SevenNet-0 (machine-learned potential) run on Sc2TaNbAuAg in Cm, no. 8, 1 + 1 superlattice finished: average volume per atom = 19.6 Å³ per atom
r2SCAN run on SrGa2 in I41/amd, no. 141 finished: average volume per atom = 25.1 Å³ per atom
PBE run on BaSrZr2O6 in Pmma, no. 51, 2 + 2 superlattice finished: average volume per atom = 14.8 Å³ per atom
PBEsol run on MgZnPI in Pm, no. 6, 1 + 1 superlattice finished: average volume per atom = 27.3 Å³ per atom
PBE run on PdPtGeSi in Pmn21, no. 31, 2 + 2 superlattice finished: average volume per atom = 16.0 Å³ per atom
MACE-MPA-0 (machine-learned potential) run on HfZrCN in P3m1, no. 156, 1 + 1 superlattice finished: average volume per atom = 12.4 Å³ per atom
rigid-ion Morse (force field) run on MgZnO2 in P3m1, 3 + 3 superlattice finished: average volume per atom = 11.8 Å³ per atom
PET-MAD-S 1.6 (machine-learned potential) run on Th2N2BrCl in P21/m, no. 11, 2 + 2 superlattice finished: average volume per atom = 20.6 Å³ per atom
PET-OMat-S (machine-learned potential) run on Mg2ZnAs2 in P-4m2 finished: average volume per atom = 20.1 Å³ per atom
PBEsol run on MnNF in Cmmm, no. 65 finished: average volume per atom = 10.3 Å³ per atom
r2SCAN run on CaAl2Si2-type BaCd2As2 in P-3m1 finished: average volume per atom = 27.8 Å³ per atom
PBE+D3(BJ) run on AlVS4 in P2/m finished: average volume per atom = 17.2 Å³ per atom